Calculated properties

1. InGaZnO4 (R3m) with Sc on 6.25% of the Zn sites (7.7×10²⁰ cm⁻³), crystal with Ga and Zn in separate layers, periodic array of neutral dopants, at the undoped r2SCAN lattice, no spin-orbit coupling: TASK on r2SCAN geometries (remark: not checked against measurements) Fermi level relative to the conduction band minimum 0.904 eV
2. initially clean Al(100) after adsorption of 3.1 Br atoms per nm², reaction 1/2 Br2(g) → Br(surface), 1.27 nm² cell: r2SCAN+rVV10 (remark: this method missed its lab check; a rebuilt layer, which a real surface needn't reach) average reaction energy from zero to this coverage -2.04 eV, incremental reaction energy, averaged from 0.8 per nm² up to this coverage -2.10 eV
3. gas-phase silylation Pt(MeCp)(CH3)3 + SiHCl3 → Pt(SiCl3)(MeCp)(CH3)2 + CH4: transition-state theory with Eckart tunneling on PBE0-D3(BJ)//ωB97X-D3(BJ) (remark: not checked against measurements; part of the path wasn't followed, so the barrier may be higher) log10(k∞/cm³ molecule⁻¹ s⁻¹) at 100 °C -30.9, log10(k∞/cm³ molecule⁻¹ s⁻¹) at 200 °C -27.6, log10(k∞/cm³ molecule⁻¹ s⁻¹) at 300 °C -25.5, log10(k∞/cm³ molecule⁻¹ s⁻¹) at 400 °C -23.9
4. beta-silicon nitride, carbon–vacancy defect pair (C_Si–Vac_N), on the N site with 3 Si neighbours at a mean 1.73 Å, net spin 1 μB at charge +2 and 0 μB at charge +1: HSE06 (remark: one charge is never the lowest (negative U)) offset ΔQ of the potential energy curve minima for charge states +2 and +1 2.81 amu^½ Å, maximum atomic displacement between charge states +2 and +1 0.35 Å
5. the aqueous oxidation of the Si-Ge bond of Si(GeH3)(OH)2-GeH3 (a cluster model of SiGe) by H2O2, 4 further explicit waters, etchant at 1 mol/L, multistep oxidation: ωB97M-V/C-PCM//B3LYP-D4 (remark: this method missed its lab check; ωB97M-V's barriers for Ge and SiGe are far above those from measured etch rates) free energy of activation ΔG_act (25 °C, max. rise from reactants or any prior minimum) 83.3 kJ/mol, base-10 logarithm of the per-bond Eyring rate in s⁻¹ at 25 °C and an etchant concentration of 1 mol L⁻¹ -1.8
6. Ge dangling bond (O_3≡Ge•) near the nitrided GeO₂/Ge(001) interface, 5.1 Å into the amorphous GeO2 from interface 1, total charge 0, reaction: Ge• + H2O → Ge-OH + H: r2SCAN (remark: one path at one site in one model; the released atom ends up bonded, not free; not checked against measurements) ΔE‡ (forward) 1.61 eV, ETS − EFS 1.50 eV, reaction energy 0.11 eV
7. hydroxylated α-Al2O3(0001), with 15.3 bridging OH per nm², band of the bend of OH bonded to two Al (the 3rd highest in wavenumber of 3 such; 4 modes per cell) at the reacting site after the step O-H* + (O)2HfCl2* → (O)3HfCl* + HCl (earlier: HfCl4 binds at O-H and loses Cl as HCl, then the grafted group loses Cl as HCl to another O-H), 1.4 nm² cell: r2SCAN+rVV10 (remark: such values missed their lab check in r2SCAN+rVV10; the product may have lower forms; less sure, as it couples to atoms that were held) ω_harm (intensity-weighted mean) 763 cm⁻¹
8. perovskite BaZrO₃ with 2 substitutional Ta_Zr and 1 V_Ba in 8 formula units, lowest arrangement found, stress-free, space group R-3m, pseudocubic axes a ≤ b ≤ c, single domain at 0 K and fixed strain: LDA (remark: the same calculation in r2SCAN+rVV10 missed its lab check) static relative permittivity εr (lowest principal value) 52.5, middle principal value of the diagonalised static permittivity tensor 52.5, static dielectric constant εs (largest principal component) 68.7
9. titanium in #194, Ag substituting for Ti at the unstable stacking fault for 1/3[1̄21̄0] slip on (101̄0): RPBE on r2SCAN geometries (remark: not checked against measurements) E_seg at the site nearest the fault plane, negative for binding -0.016 eV, E_seg at the most stable site near the fault, negative for binding -0.211 eV
10. monoclinic hafnia, selenium atom occupying an oxygen lattice site (Se_O), charge +1, spin 1/2, on the O site with 3 Hf at a mean 2.08 Å, about C1 symmetry, nucleus: Se with 2 O at 2.44 to 2.55 Å and 4 Hf at 2.49 to 2.91 Å, part of the defect and with the most spin: PBEsol on HSE06 geometries (remark: this charge is never the stable one; the isotropic part lacks core polarization; in a test radical the isotropic part was over 25% off the all-electron value) isotropic ⁷⁷Se hyperfine coupling constant 16.0 MHz, axial part b of the ⁷⁷Se hyperfine interaction (A∥ = a_iso + 2b) 285 MHz
11. CH3OH adsorbed on Ru(0001) precovered with 1.3 dmpd per nm², 1.59 nm² cell, dmpd: 2,4-dimethylpentadienyl: optB88-vdW//rev-vdW-DF2 (remark: the same calculation in rev-vdW-DF2 missed its lab check on clean surfaces) Ead (negative = bound) -0.65 eV
12. m-zirconium dioxide, aluminum–tantalum defect pair (Al_Zr–Ta_Zr), in its lowest form at each charge: r2SCAN (remark: not checked against measurements) relaxation volume in charge state -1 with the Fermi level at the valence band maximum -5.9 Å³, defect relaxation volume in charge state -1 at EF = E_CBM -6.0 Å³
13. a-SiO₂ with an areal Si-CH₃ density of 4.1 per nm², one impact of a neutral 25 eV H atom, incident along the normal, on a line that passes 0.98 Å from H 1.2 Å above the top and 1.54 Å from H 1.4 Å above the top, slab at 0 K, depths below the host's highest atom, negative above it: r2SCAN molecular dynamics (remark: one trajectory, not a mean; a learned potential made the glass) projectile dNN (t = 5.7 fs) 1.47 Å, projectile dNN (t = 6.6 fs) 1.58 Å, projectile dNN (t = 11.2 fs) 2.00 Å, projectile dNN (t = 15.9 fs) 1.15 Å, projectile dNN (t = 17.5 fs) 0.97 Å, projectile dNN (t = 19.3 fs) 0.85 Å
14. non-crystalline In-Ga oxide of metal composition In:Ga = 3:1, O atom (bonded to 1 In and 2 Ga; to 2 In and 1 Ga without the defect; 2.46 Å from the defect) at an O vacancy with one H 3.7 Å away (charge -1; as H on metal; the missing O was bonded to 2 In and 1 Ga; the metals nearest to the vacant site are In at 2.0 Å, In at 2.0 Å, In at 3.4 Å, In at 3.4 Å and In at 3.5 Å): HSE06 on r2SCAN geometries (remark: such values missed their lab check; a learned potential made the glass; metals trap two of the electrons, and in HSE06 such forms are almost never as stable as charge +1) C_Q(¹⁷O) 5.81 MHz
15. the gas-phase oxidative addition IrCl(CO)3 + CH3OH → IrH(CH3O)Cl(CO)3: ωB97X-D3(BJ) ΔS of reaction at 1 bar and 298 K -166.0 J/(mol K), zero-point vibrational energy contribution to the heat of reaction 0.4 kJ/mol
16. amorphous SnO2, reaction Sn-O + H2O → Sn-OH + H-O of one molecule with one Sn-O bond, at one 1.97 Å bond picked for a low product, with the attacked Sn bonded to 5 O, and the leaving O to 2 Sn at an angle of 142° to the bond: r2SCAN+rVV10 (remark: barely checked against measurements; a learned potential made the glass; other bonds change too; probably about 0.2 eV too low, to judge by coupled cluster on molecules; the search is unsure in glasses with a metal; the attacked bond doesn't fully break) ETS (vs. free gas + empty glass) -0.39 eV, activation energy Ea from the lowest-energy pre-reaction state at the bond 0.41 eV